Calculated properties

a-InGaZnO₄ (cooling rate 3 K/ps), O atom (bonded to 1 In and 2 Zn; 3.59 Å from the defect) at an O vacancy holding two H (charge 0; as two H on metals; the missing O was bonded to 3 Ga; nearest metals Ga at 1.6 Å, Ga at 2.1 Å, Ga at 2.8 Å, Ga at 2.9 Å and Zn at 3.3 Å) | r²SCAN (remark: not checked against measurements; a learned potential made the glass; includes a lasting rearrangement of the glass; with the core hole its sign may differ) | initial-state O 1s binding energy relative to the average for oxygen in the defect-free film: -1.03 eV | change in the atom's initial-state O 1s binding energy on introducing the defect: -0.11 eV